Computed values

We ran r²SCAN on Hf3Nb2Ir3 [P6_3/mcm] and found that its formation energy is -0.79 eV/atom.
We ran r²SCAN on Sr2Cu6Ge2P3 [I4/mmm] and found that its reflectivity (450 nm) is 38 %, its reflectivity (550 nm) is 38 %, its reflectivity (633 nm) is 36 % and its reflectivity (650 nm) is 36 %.
When Sc2TaFe [P4mm] is calculated with r²SCAN, the CIELAB lightness L* is 75, the CIELAB red-green coordinate a* is 2, the b* value is -2 and the metric chroma C*ab is 2.
When Ba4Y2Cu5PdO14 [Fmmm] is calculated with HSE06, the calculated spin-resolved band gap (one channel) is 0.32 eV.
When Ag3Cu2PuO6 [C2/m] is calculated with r²SCAN, the calculated minimum direct band gap is 0.75 eV and the calculated Eg (with SOC) is 0.57 eV.
When Y2Ag5Zn12 [R-3m] is calculated with r²SCAN, the interband contribution to ε2 at 3 eV is 13 and the interband contribution to ε2 at 5 eV is 5.4.
We ran r²SCAN on ordered Mg2Sn0.75Si0.25 [Pm-3m] and found that its shortest Mg–Si bond length is 2.82 Å and its shortest Mg–Sn bond length is 2.90 Å.
We ran r²SCAN+rVV10 on SrCd5Cl12 [C2/m] and found that its me* along a is 0.39 mₑ, its electron effective mass along the b axis is 0.39 mₑ and its effective mass of electrons along the ab-plane normal is 0.52 mₑ.